DFT results

compound; symmetry; system; experiment; theory; remark; result
Ir2Y; P63/mmc; Ta_Y center, 25% Ta substitution; -; TM; -; density of states within about 0.4 eV of the Fermi level 0.697 states/eV per atom
FeSi-type AlPd; -; -; AlPd (phase not stated): formation enthalpy -180 kJ/mol, or -0.95 eV/atom; MACE-MPA-0 (machine-learned potential); -; energy of formation -0.92 eV per atom
PtRh2Ru; I-4m2; (100) surface plane, 9.5 Å thick film; -; r2SCAN; -; surface energy 2.69 J/m²
AsMo; P-6m2; -; -; PBEsol; -; density of states within about 0.4 eV of the Fermi level 0.465 states/eV per atom
Sb2SnTi6; P-62m; (10-10) surface plane, 12.4 Å thick film; -; r2SCAN+SOC; -; work function 3.85 eV
TaNbW2C3; R3m; neutral W vacancy (3-fold site), 28-atom cell; -; rev-vdW-DF2; -; density of states within about 0.4 eV of the Fermi level 0.408 states/eV per atom
Al2Mg2Se3Te2; P-3m1; 2D sheet, 2-layer slab; -; rVV10; -; hole mass (harmonic mean over directions) 1.805 m_e
BiCu6O8; Fm-3m; V_O^{0} center, pure-element reservoirs, 30-atom supercell; -; PBEsol; -; defect formation energy 2.21 eV
Y4SiSe3; I4/mmm; neutral Si-on-Se antisite (site 2 of 2), 32-atom cell; -; r2SCAN+SOC; -; density of states within about 0.4 eV of the Fermi level 0.283 states/eV per atom
BMg3N3; P63/m; -; -; r2SCAN; -; hole mass (harmonic mean over directions) 1.889 m_e
Mo4S7Te; R3m; -; -; rev-vdW-DF2; -; mean electron mass 0.66 electron masses
Co5Cu7; Cmmm; -; -; r2SCAN+rVV10; -; net moment 0.77 μB per atom
Li2S4ThTl2; C2/m; Bi_S center (next to 1 Li), 1 out of 16; -; HSE06; -; "calculated widest gap near the Fermi level 0.800 eV; calculated gap between filled and empty levels 0.566 eV; net spin moment of the cell 1 μB; largest spin moment on one atom 0.325 μB"
AlGa2Ni2; P-3m1; (11-20) surface plane, 6.0 Å thick film; -; HISS+SOC; doubtful: it includes the strain energy of another functional's geometry; surface energy 1.70 J/m²
BaS3Y2; P-3m1; -; -; PBEsol; -; "density of states within about 0.2 eV of the Fermi level 0.369 states/eV per atom; shear modulus (Hill average) 44.78 GPa; Young's modulus (Hill average) 113.2 GPa; elastic constant C11 132.4 GPa; elastic constant C12 39.37 GPa; elastic constant C13 62.42 GPa"
Hf2Pt2AlSb; I-42d; (110) surface, 6.6 Å film; -; MACE-MPA-0+D3(BJ) (machine-learned potential); -; surface energy 2.01 J/m²
CuIr5MoW5; Pm; Ta_W center (site 5 of 5), 1 out of 10; -; LDA; -; density of states within about 0.4 eV of the Fermi level 0.615 states/eV per atom
AlMnNb6; Pm-3; Cr_Mn center, 1 out of 4; -; r2SCAN; -; density of states within about 0.4 eV of the Fermi level 0.748 states/eV per atom
HgSTe2Zn2; P3m1; V_Te^{0} center (next to 3 Hg and 1 Zn), 24-atom supercell; -; r2SCANh; -; "calculated widest gap near the Fermi level 0.703 eV; calculated gap between filled and empty levels 0.703 eV"
Ba2SrInO; P4/mmm; -; -; optB88-vdW; -; density of states within about 0.4 eV of the Fermi level 0.617 states/eV per atom
PbSe2; Pa-3; (110) surface plane, 7.6 Å thick film; -; TM; doubtful: it includes the strain energy of another functional's geometry; surface energy 0.35 J/m²
AgGa5Mg4; P4/mmm; (101) surface plane, 6.0 Å thick film; -; SevenNet-0 (machine-learned potential); doubtful: the cells may differ in a second way, such as a distortion that only some of them made, so their differences needn't come from the stated change; surface energy 0.54 J/m²
B2CY; Pbam; (010) surface plane, 6.8 Å thick film; -; PBEsol; -; density of states within about 0.2 eV of the Fermi level 0.349 states/eV per atom
Ca3O12Ru2Zn5; R32; -; -; r2SCAN; doubtful: the cell and its end members may not have kept one structure; energy of mixing from Ca4RuO6 and Zn4RuO6 in the R-3c structure -0.546 meV/atom